r2SCAN+rVV10 predicts that a Cl atom (bonded to Hf of the surface) of the adsorbed product of the step SiCl3* → SiCl2* + Cl* (earlier: Si2Cl6 dissociates at its bond to SiCl3; SiCl3 = trichlorosilyl) on pristine (-111) facet of m-HfO2 (adsorption density 0.76 nm⁻²) (remark: the product may have lower forms) has a bond length Cl-Hf (to the surface) of 2.46 Å and a height above the adsorbate-free surface's top heavy atom of 1.1 Å.